First-principles data

Formula; Symmetry; Case; Functional; Remark; Result
bare (0001)-oriented β-Si₃N₄ surface; -; Si atom (bonded to 4 F, and to N of the surface) of intact adsorbed SiF4, adsorbed at a surface density of 0.67 × 10¹⁴ per cm²; r2SCAN on r2SCAN+rVV10 geometries; "the surface is metastable, as it has a lower form; partly dissociated, with a bond stretched by over 18%; at best metastable, as a reacted form is lower"; "ground-state Bader charge of Si 3.22 e; final-state Bader charge of Si, including the core-hole charge 3.25 e; core-hole-induced increase in the adsorbate's Bader electron count (overestimates CT) 0.55"
4H-SiC; P63mc; Be on Si's site next to F on C's site, 4H polytype, charge -1, on the C site with 4 Si at 1.89 Å and the Si site with 4 C at 1.89 to 1.90 Å, atom: Si with 1 F at 1.67 Å and 3 C at 1.83 to 1.86 Å, 1.7 Å from the defect; r²SCAN; -; "ground-state Bader charge of Si 2.85 e; defect-induced change in the Bader charge on silicon 0.11 e"
bare C54-TiSi2(001); -; "surface Si atom (bonded to 4 Ti and 2 Si, and to S of the adsorbate; level with the adsorbate-free surface's top heavy atom) beside intact adsorbed COS, coverage 0.64 per nm²"; r2SCAN on r2SCAN+rVV10 geometries; "the thin slab distorts; the surface is metastable, as it has a lower form; partly dissociated, with a bond stretched by over 18%"; "ground-state Bader charge of Si 0.17 e; final-state Bader charge of Si, including the core-hole charge -0.49 e"
interstitial Si in amorphous ZrB₂; -; initial guess: largest voids, structure relaxed, mean across sites; r²SCAN; a learned potential made the glass; "Bader partial charge of silicon at the transition state of the lowest-activation-energy hop 0.27 e; Bader volume of Si at the saddle point of the lowest-barrier hop 14.3 Å³; magnetic moment of Si at the easiest hop's saddle 0 Bohr magnetons; nearest-neighbour distance of Si at the saddle point of the lowest-barrier hop 1.95 Å"
amorphous SiO₂ capacitor with TaN(001) electrodes and 4.0 excess O atoms per nm²; -; "Si atom (bonded to 3 O at 1.63 to 1.65 Å and 1 Si at 2.41 Å; 1.5 Å from the defect's centre; 3.0 Å into the amorphous SiO2 from the electrode's outer plane) at an O vacancy (3.9 Å into the amorphous SiO2 from the electrode's outer plane) in a stack"; r²SCAN; one small model of the interface; "ground-state Bader charge of Si 2.62 e; electron gain on the core-hole atom in bands within about 1 eV of the Fermi level 0.00"
dimerized Si(100) (2×1) fully covered by OH/H pairs, one per dimer, with the OH groups in line along one side of the row; -; "surface Si atom (bonded to H and 2 Si, and to C of the adsorbate; 1.4 Å below the adsorbate-free surface's top heavy atom) beside reacted CH2 (inserted into a surface Si-Si bond), adsorbed at a surface density of 0.85 × 10¹⁴ per cm²"; r2SCAN on r2SCAN+rVV10 geometries; "the surface is metastable, as it has a lower form; other products may be lower"; "ground-state Bader charge of Si 1.44 e; final-state Bader charge of Si, including the core-hole charge 0.05 e"
sinoite (disilicon dinitride oxide); -; pair made of a carbon-on-nitrogen substitution and antisite nitrogen on the oxygen sublattice, charge +2, atom: Si with 3 N at 1.65 to 1.76 Å and 1 C at 1.80 Å, 1.8 Å from the defect; r²SCAN; -; "ground-state Bader charge of Si 2.95 e; defect-induced change in the Bader charge on silicon -0.18 e"
bare alpha-quartz SiO₂ (0001) with a siloxane (Si–O–Si) bridged termination; -; "surface Si atom (bonded to 4 O, and to N of the adsorbate; 0.1 Å above the adsorbate-free surface's top heavy atom) beside the adsorbed product of the step Hf(NEtMe)4 → Hf(NEtMe)3* + NEtMe*, adsorbed at a surface density of 0.70 × 10¹⁴ per cm²"; r2SCAN on r2SCAN+rVV10 geometries; the product may have lower forms; "ground-state Bader charge of Si 3.19 e; final-state Bader charge of Si, including the core-hole charge 3.25 e"